DFT results

DFT (PBEsol) run on L10 NiFe, In_Fe center, 1 in 16 finished: substitution energy E_sub = 0.56 eV
DFT (PBEsol) run on Y3NiZn2Al3 in P-62m, neutral Y vacancy, 27-atom cell finished: density of states within about 0.4 eV of the Fermi energy = 0.699 states/eV per atom
DFT (PBEsol) run on Sc5CSe4 in I4/m finished: density of states within about 0.4 eV of the Fermi energy = 0.463 states/eV per atom
DFT (r2SCAN) run on AlIn7 in P-6m2 finished: density of states within about 0.4 eV of the Fermi energy = 0.438 states/eV per atom, ΔE_mix vs. P63/mmc Al and P63/mmc In = 72.21 meV atom⁻¹